rev-vdW-DF2 predicts that the reaction Mo(C6H6)2* → Mo(C6H6)* + C6H6* on Si-terminated tetragonal MoSi2(112) (remark: this method missed its lab check; the path may rise further; only an estimate, as no saddle converged) has an E_TS − E_IS, with the adsorbed reactant as initial state of 2.11 eV and a transition-state energy relative to the gas-phase reactant of 1.04 eV.
RPBE//rev-vdW-DF2 gives CCC* → C2* + C* on Al/Rh-terminated RhAl(110) an E_TS − E_IS, with the adsorbed reactant as initial state of 1.36 eV.
RPBE//rev-vdW-DF2 gives SiH2I2* dissociation to SiH2I* + I* over Si-precovered, Si-terminated CoSi2(111) (16.1 adatoms/nm²) (1.12 nm² cell) (remark: the reactant is unbound in this method, so this means little) an E_TS − E_IS, with the adsorbed reactant as initial state of 0.52 eV.
r2SCAN+rVV10//rev-vdW-DF2 predicts that the reaction CH2NH* → CHNH* + H* on Ir(111) (remark: the same calculation in rev-vdW-DF2 missed its lab check; the saddle has no imaginary mode on a rigid slab) has an E_TS − E_IS, with the adsorbed reactant as initial state of 0.69 eV and a transition-state energy relative to the gas-phase reactant of -1.48 eV.
rev-vdW-DF2 predicts that the elementary step CCCH2O* + * → CH2CC* + O* on Cu(111) (remark: this method missed its lab check) has an E_TS − E_IS, with the adsorbed reactant as initial state of 0.80 eV.
RPBE//rev-vdW-DF2 gives the reaction CO* → C* + O* on Mo(110) precovered with 10.7 O per nm² (1.12 nm² cell) (remark: the layer has a lower arrangement that the search missed; the layer rearranges into a higher form than its reference, and a lower one may exist) an E_TS − E_IS, with the adsorbed reactant as initial state of 1.67 eV, a reverse activation energy relative to the separately adsorbed products of 2.56 eV and a change in apparent activation energy relative to the clean surface, both measured from the gas phase of 0.84 eV.
rev-vdW-DF2 predicts that the reaction C2* → 2 C* on Si-terminated C54-TiSi2(111) (remark: this method missed its lab check) has an E_TS − E_IS, with the adsorbed reactant as initial state of 1.01 eV.
rev-vdW-DF2 predicts that the splitting of surface-bound Ir(CO) into one iridium adatom and adsorbed CO on the silicon-terminated (011) face of IrSi (unit-cell edges b < a < c) (remark: this method missed its lab check) has an E_TS − E_IS, with the adsorbed reactant as initial state of 1.49 eV.
optB88-vdW//rev-vdW-DF2 predicts that SiClN(CH3)2(a) → N(CH3)2(a) + SiCl(a) at the Si-terminated Mo3Si(110) surface (remark: the same calculation in rev-vdW-DF2 missed its lab check) has an E_TS − E_IS, with the adsorbed reactant as initial state of 0.73 eV.
RPBE//rev-vdW-DF2 predicts that the reaction CH3CH(CH2)NC(CH3)NCH(CH3)CH3* → CH3CH(CH)NC(CH3)NCH(CH3)CH3* + H* on Co(0001) has an E_TS − E_IS, with the adsorbed reactant as initial state of 0.65 eV.
rev-vdW-DF2 predicts that the reaction SiIN(CH3)2* → N(CH3)2* + SiI* on Si-terminated TaSi2(10-12) (remark: this method missed its lab check) has an E_TS − E_IS, with the adsorbed reactant as initial state of 0.46 eV.
rev-vdW-DF2 predicts that Sc(CH3)I2* dissociation into ScI2* and CH3* on the Al/Sc-terminated Al3Sc(111) surface (remark: this method missed its lab check) has an E_TS − E_IS, with the adsorbed reactant as initial state of 0.59 eV.
r2SCAN+rVV10//rev-vdW-DF2 gives the reaction Al(CH3)(Cp)* → Al(Cp)* + CH3* on Al-terminated RuAl(100) (remark: the same calculation in rev-vdW-DF2 missed its lab check; the saddle has no imaginary mode on a rigid slab; the top lies below the separated reactants or products) an E_TS − E_IS, with the adsorbed reactant as initial state of 0.54 eV.
RPBE//rev-vdW-DF2 predicts that NH2NH(ads) → NH2(ads) + NH(ads) on Rh(211) has an E_TS − E_IS, with the adsorbed reactant as initial state of 0.59 eV.
RPBE//rev-vdW-DF2 gives Mo(NH2)(HF)* dissociation to Mo(NH2)* + HF* on β-Mo2N(001) (Mo/N termination) (remark: only an estimate, as no saddle converged; the top lies below the separated reactants or products) an E_TS − E_IS, with the adsorbed reactant as initial state of 0.26 eV.
optB88-vdW//rev-vdW-DF2 gives the reaction CH3CH2CH* → CH3CH2C* + H* on Ru(10-15) (remark: the same calculation in rev-vdW-DF2 missed its lab check) an E_TS − E_IS, with the adsorbed reactant as initial state of 0.25 eV.
optB88-vdW//rev-vdW-DF2 predicts that the dissociation CoI* → Co* + I* on Co/Si-terminated CoSi(100) (remark: the same calculation in rev-vdW-DF2 missed its lab check) has an E_TS − E_IS, with the adsorbed reactant as initial state of 0.80 eV.
r2SCAN+rVV10//rev-vdW-DF2 gives *CH3C(CH)CH3 → *CH3C(C)CH3 + *H on the Al/Co-terminated CoAl(110) facet (remark: the same calculation in rev-vdW-DF2 missed its lab check; the slab's lower magnetic state isn't used) an E_TS − E_IS, with the adsorbed reactant as initial state of 0.06 eV.
RPBE//rev-vdW-DF2 predicts that CH2CC(ads) → CHCC(ads) + H(ads) on Al-terminated Al3Ta(110) has an E_TS − E_IS, with the adsorbed reactant as initial state of 1.21 eV.
RPBE//rev-vdW-DF2 gives the surface reaction SiClN(C(CH3)(NCH3))(CH3)(ads) → Me-amd(ads) + SiCl(ads) on δ-Ni2Si(100) (Ni termination, b < a < c) (Me-amd: N,N'-dimethylacetamidinate) an E_TS − E_IS, with the adsorbed reactant as initial state of 0.58 eV.
rev-vdW-DF2 predicts that splitting of adsorbed cyclo[CH(SiCl3)CHCHCHCH] into adsorbed Cp and adsorbed SiCl3 on the Si-terminated (10-12) facet of NbSi2 (remark: this method missed its lab check) has an E_TS − E_IS, with the adsorbed reactant as initial state of 1.44 eV and a transition-state energy relative to the gas-phase reactant of 0.05 eV.
optB88-vdW//rev-vdW-DF2 predicts that the reaction CH3F* → CH3* + F* on Ni/Si-terminated NiSi(111) (remark: the same calculation in rev-vdW-DF2 missed its lab check; a structure isn't fully relaxed) has an E_TS − E_IS, with the adsorbed reactant as initial state of 0.39 eV and a transition-state energy relative to the gas-phase reactant of 0.10 eV.
RPBE//rev-vdW-DF2 predicts that SiClF(ads) → SiF(ads) + Cl(ads) on Si-terminated NiSi2(111) has an E_TS − E_IS, with the adsorbed reactant as initial state of 0.32 eV.
rev-vdW-DF2 gives the reaction TiCp(NH)Cl* → Ti(HCl)CpN* on N/Ti-terminated TiN(100) (remark: this method missed its lab check; probably too high; only an estimate, as no saddle converged; the top lies below the separated reactants or products) an E_TS − E_IS, with the adsorbed reactant as initial state of 2.99 eV.